At the hybrid DFT (HSE06) level, L12 In3Sc (after r2SCAN structural relaxation) shows a ρλ at constant λ of 11.0 ×10⁻¹⁶ Ω m². At the hybrid DFT (HSE06) level, AuCaSn (Imm2, no. 44) (crystal structure from r²SCAN, cell edges a, b, c in order of increasing length) shows a (ρ₀λ)_a, constant mean free path of 34.4 ×10⁻¹⁶ Ω m², a b-axis ρ₀λ figure of merit in the constant-mean-free-path approximation of 19.0 ×10⁻¹⁶ Ω m², a ρλ along the c axis at constant λ of 39.2 ×10⁻¹⁶ Ω m² and a ρλ (constant λ, from direction-averaged σ) of 28.0 ×10⁻¹⁶ Ω m². At the LAK level, Nb2Te3 (C2/m, no. 12) (relaxed using the r2SCAN functional, b the shortest axis and a the longest) (remark: without dispersion, so weakly bound layers or chains may lie too far apart) shows a ρλ (constant λ, from direction-averaged σ) of 52.8 ×10⁻¹⁶ Ω m². According to DFT-PBEsol, B2C2Y (P4/mbm, no. 127) (after r2SCAN structural relaxation) has a (ρ₀λ)_a, constant mean free path of 15.2 ×10⁻¹⁶ Ω m², a ρλ along the c axis at constant λ of 13.6 ×10⁻¹⁶ Ω m² and a ρλ (constant λ, from direction-averaged σ) of 14.7 ×10⁻¹⁶ Ω m². At the r2SCAN + SOC level, SbZr2 (I4/mmm, no. 139) (after r2SCAN structural relaxation) shows a (ρ₀λ)_a, constant mean free path of 14.3 ×10⁻¹⁶ Ω m², a ρλ along the c axis at constant λ of 31.4 ×10⁻¹⁶ Ω m² and a ρλ (constant λ, from direction-averaged σ) of 17.4 ×10⁻¹⁶ Ω m². At the DFT (r2SCAN) level, GaZr (I4_1/amd, no. 141) (after r2SCAN structural relaxation) shows a (ρ₀λ)_a, constant mean free path of 15.5 ×10⁻¹⁶ Ω m², a ρλ along the c axis at constant λ of 43.4 ×10⁻¹⁶ Ω m² and a ρλ (constant λ, from direction-averaged σ) of 19.7 ×10⁻¹⁶ Ω m². At the DFT-PBEsol level, La3Al (Pm-3m) (r2SCAN structure) (remark: the lattice has imaginary phonons at 295 K in one or more functionals) shows a ρλ at constant λ of 11.7 ×10⁻¹⁶ Ω m². According to DFT (r2SCAN), N5Ta4 (I4/m, no. 87) (after r2SCAN structural relaxation) has a (ρ₀λ)_a, constant mean free path of 37.9 ×10⁻¹⁶ Ω m², a ρλ along the c axis at constant λ of 7.17 ×10⁻¹⁶ Ω m² and a ρλ (constant λ, from direction-averaged σ) of 15.6 ×10⁻¹⁶ Ω m². According to DFT-PBEsol, IrLu3 (Pnma, no. 62) (structure optimized with r2SCAN, axes chosen so that b > a > c) has a (ρ₀λ)_a, constant mean free path of 29.1 ×10⁻¹⁶ Ω m², a b-axis ρ₀λ figure of merit in the constant-mean-free-path approximation of 26.7 ×10⁻¹⁶ Ω m², a ρλ along the c axis at constant λ of 25.6 ×10⁻¹⁶ Ω m² and a ρλ (constant λ, from direction-averaged σ) of 27.1 ×10⁻¹⁶ Ω m². According to TASK, LuGa3 (Pm-3m) (remark: not checked against measurements) has a ρλ at constant λ of 9.04 ×10⁻¹⁶ Ω m². At the LAK level, Cu2LiSi (Fm-3m, no. 225) (after r2SCAN structural relaxation) shows a ρλ at constant λ of 9.17 ×10⁻¹⁶ Ω m². According to hybrid DFT (HSE06), IrSnZr (P-62c, no. 190) (after r2SCAN structural relaxation) has a (ρ₀λ)_a, constant mean free path of 78.9 ×10⁻¹⁶ Ω m², a ρλ along the c axis at constant λ of 20.1 ×10⁻¹⁶ Ω m² and a ρλ (constant λ, from direction-averaged σ) of 40.0 ×10⁻¹⁶ Ω m². According to LAK, Y4Co3Ga16 (P4/mmm) (r2SCAN structure) has a (ρ₀λ)_a, constant mean free path of 30.3 ×10⁻¹⁶ Ω m², a ρλ along the c axis at constant λ of 112 ×10⁻¹⁶ Ω m² and a ρλ (constant λ, from direction-averaged σ) of 40.0 ×10⁻¹⁶ Ω m². At the hybrid DFT (HSE06) level, HfGa (Pbcm) (r2SCAN structure, axes c < b < a) shows a (ρ₀λ)_a, constant mean free path of 121 ×10⁻¹⁶ Ω m², a b-axis ρ₀λ figure of merit in the constant-mean-free-path approximation of 28.8 ×10⁻¹⁶ Ω m², a ρλ along the c axis at constant λ of 18.4 ×10⁻¹⁶ Ω m² and a ρλ (constant λ, from direction-averaged σ) of 30.9 ×10⁻¹⁶ Ω m². According to DFT (r2SCAN), pyrite copper ditelluride (after r2SCAN structural relaxation) has a ρλ at constant λ of 20.1 ×10⁻¹⁶ Ω m². At the DFT (r2SCAN) level, IrNbSi (Pnma, no. 62) (r²SCAN geometry, b < a < c setting) shows a (ρ₀λ)_a, constant mean free path of 50.1 ×10⁻¹⁶ Ω m², a b-axis ρ₀λ figure of merit in the constant-mean-free-path approximation of 37.3 ×10⁻¹⁶ Ω m², a ρλ along the c axis at constant λ of 57.9 ×10⁻¹⁶ Ω m² and a ρλ (constant λ, from direction-averaged σ) of 46.8 ×10⁻¹⁶ Ω m². At the DFT-PBEsol level, 9R metallic lithium (after r2SCAN structural relaxation) shows a (ρ₀λ)_a, constant mean free path of 9.89 ×10⁻¹⁶ Ω m², a ρλ along the c axis at constant λ of 9.75 ×10⁻¹⁶ Ω m² and a ρλ (constant λ, from direction-averaged σ) of 9.84 ×10⁻¹⁶ Ω m². According to hybrid DFT (HSE06), AlTi4N3 (P63/mmc) (r2SCAN structure) has a (ρ₀λ)_a, constant mean free path of 52.6 ×10⁻¹⁶ Ω m², a ρλ along the c axis at constant λ of 51.9 ×10⁻¹⁶ Ω m² and a ρλ (constant λ, from direction-averaged σ) of 52.4 ×10⁻¹⁶ Ω m². At the DFT-PBEsol level, Ge3LaRh (I4mm, no. 107) (after r2SCAN structural relaxation) shows a (ρ₀λ)_a, constant mean free path of 19.9 ×10⁻¹⁶ Ω m², a ρλ along the c axis at constant λ of 18.4 ×10⁻¹⁶ Ω m² and a ρλ (constant λ, from direction-averaged σ) of 19.4 ×10⁻¹⁶ Ω m². According to hybrid DFT (HSE06), beta-nickel monohydride (after r2SCAN structural relaxation) has a ρλ at constant λ of 7.08 ×10⁻¹⁶ Ω m². At the LAK level, CaCdPd (Pnma, no. 62) (r²SCAN geometry, b < a < c setting) shows a (ρ₀λ)_a, constant mean free path of 16.8 ×10⁻¹⁶ Ω m², a b-axis ρ₀λ figure of merit in the constant-mean-free-path approximation of 13.8 ×10⁻¹⁶ Ω m², a ρλ along the c axis at constant λ of 15.7 ×10⁻¹⁶ Ω m² and a ρλ (constant λ, from direction-averaged σ) of 15.3 ×10⁻¹⁶ Ω m². At the DFT-PBEsol level, ScPtSi (Pnma) (r2SCAN structure, axes b < a < c) shows a (ρ₀λ)_a, constant mean free path of 22.7 ×10⁻¹⁶ Ω m², a b-axis ρ₀λ figure of merit in the constant-mean-free-path approximation of 10.3 ×10⁻¹⁶ Ω m², a ρλ along the c axis at constant λ of 29.5 ×10⁻¹⁶ Ω m² and a ρλ (constant λ, from direction-averaged σ) of 17.2 ×10⁻¹⁶ Ω m². At the DFT-PBEsol level, Hg3Mg5 (P6_3/mcm, no. 193) (after r2SCAN structural relaxation) shows a (ρ₀λ)_a, constant mean free path of 16.8 ×10⁻¹⁶ Ω m², a ρλ along the c axis at constant λ of 14.3 ×10⁻¹⁶ Ω m² and a ρλ (constant λ, from direction-averaged σ) of 15.9 ×10⁻¹⁶ Ω m². At the r2SCAN + SOC level, pentaniobium trisilicide (Nb5Si3) (I4/mcm, no. 140) (after r2SCAN structural relaxation) shows a (ρ₀λ)_a, constant mean free path of 18.6 ×10⁻¹⁶ Ω m², a ρλ along the c axis at constant λ of 17.2 ×10⁻¹⁶ Ω m² and a ρλ (constant λ, from direction-averaged σ) of 18.1 ×10⁻¹⁶ Ω m².